Simulation summary

revTPSS gives L12 NiAu3 (remark: doubtful) a mean Fermi velocity of 4.692 10⁵ m/s.

r2SCAN gives Ta2RhCo [P4/mmm, No. 123] (remark: doubtful) a mean Fermi velocity of 3.963 10⁵ m/s.

r2SCAN predicts that PdCuGa2 [P4/mmm, No. 123] (on the lattice of PdCuAl2) (remark: doubtful) has a mean Fermi velocity of 11.51 10⁵ m/s.

PBEsol+SOC predicts that hexagonal close-packed elemental rhodium (remark: doubtful) has a mean Fermi velocity of 3.742 10⁵ m/s.